crystal	space group	system	theory	static dielectric constant κ	experimental value
alpha-LiH2N	I-4	-4.5% biaxial strain in the (110) plane	PBEsol	6.6	-
cubic BaZrO3	Pm-3m	+0.8% biaxial strain in the (110) plane	PBE	76.2	unstrained BaZrO3 (Pm-3m): static permittivity = 43 (ceramic, at 1 MHz)
zircon-type yttrium orthoarsenate	I4_1/amd	ε_[100] = -0.8%, uniaxial	PBE	10.4	-
c-sodium tetrathioantimonate	-	-	PBEsol	12.9	-